Simulation summary

Calculations on a Ga atom (bonded to 5 O; 2.42 Å from the defect) at interstitial H (charge +1; as a hydroxyl; nearest metals Ga at 2.4 Å, Ga at 2.4 Å, Ga at 2.8 Å, Zn at 2.9 Å and Ga at 3.0 Å) in non-crystalline In–Ga–Zn oxide with [In]:[Ga]:[Zn] = 1:4:1 with HSE06 on r²SCAN geometries (remark: such values missed their lab check; a learned potential made the glass) yield a quadrupole coupling C_Q of ⁷¹Ga of -18.0 MHz. Calculations on a Ga atom (bonded to 4 O; 3.47 Å from the defect) at interstitial H (charge +1; as a hydroxyl; nearest metals Ga at 2.5 Å, Ga at 2.6 Å, In at 2.8 Å, Ga at 2.8 Å and In at 2.9 Å) in amorphous In-Ga oxide (In:Ga = 1:5) with LAK on r²SCAN geometries (remark: such values missed their lab check; a learned potential made the glass) yield a quadrupole coupling C_Q of ⁷¹Ga of -10.7 MHz.